r²SCAN predicts that WO3 (Pbcm) has a lattice contribution to the thermal conductivity at 300 K, maximized over direction (Boltzmann equation, r2SCAN functional) of 9.08 W/(m·K).

r²SCAN predicts that Rb2CdZn2Se4 (Ibam) has an atomic volume of 29 Å^3/atom.

r²SCAN predicts that TaOBr3 (C2/m) has a magnetic moment per atom of 0.0 Bohr magnetons per atom.

phonons alone in r²SCAN, at 300 K predicts that PdCu3Al8 (Pm-3m) (spin-orbit: if heavy) has an intrinsic (phonon-limited) resistivity ρe-ph at T = 300 K (r²SCAN plus SOC correction, if any) of 6.37 μΩ-cm and an electron mean free path λ at 300 K (r2SCAN, with any SOC correction) of 17.6 nm.